Q: What does HSE06 give for Al_Zr–N_O in monoclinic zirconia (in its lowest form at each charge) (remark: not checked against measurements)?
A: The relaxation volume at charge +3, Fermi level at the top of the valence band is 2.3 Å3 and the relaxation volume in charge state +3 with the Fermi level at the conduction band minimum is 0.6 Å3.